Computed values

Compound & System & Method & Remark & Isotropic part of the ¹³⁹La hyperfine tensor [MHz] & Lanthanum-139 axial hyperfine parameter b (with A∥ = a + 2b) [MHz] \\
\hline
hexagonal lanthanum oxide & substitutional Zr impurity at the La site neighboring an interstitial H atom, charge +1, spin 1/2, about C1 symmetry, nucleus: La with 7 O at 2.34 to 2.84 Å, 4.78 Å from the atom with the most spin & DD-PBE0 on HSE06 geometries & hardly checked against measurements for such a metal; this charge is never the stable one; the isotropic part lacks core polarization & 43.2 & -0.76 \\